Calculated properties

TiSn₃O₈ in Immm, No. 71, +1% isotropic strain within the (001) plane by hybrid DFT (HSE06) -> calculated smallest valence-to-conduction band gap at the same k-point 3.625 eV, directionally averaged hole effective mass (harmonic mean) 1.539 m0, total energy per atom referenced to zero strain 3.727 meV per atom, mean in-plane stress σ∥ (positive = tensile) 5.512 GPa